Task: estimate the RPBE on rescaled r2SCAN geometries result for an isolated 1.86 nm thick (111) slab of copper (space group #225) (thickness: 9 atomic layers, top-side adsorbate: ordered N at 9 atoms/nm², temperature: 300 K, transport direction: [1-21]) (remark: not checked against measurements).
Answer: ballistic-limit G/W (chemical potential shift Δμ = -0.2 eV) 21.2 G₀/nm, ballistic-limit G/W (chemical potential shift Δμ = -0.1 eV) 21.4 G₀/nm, ballistic-limit G/W (chemical potential shift Δμ = +0.1 eV) 19.9 G₀/nm and ballistic-limit G/W (chemical potential shift Δμ = +0.2 eV) 18.4 G₀/nm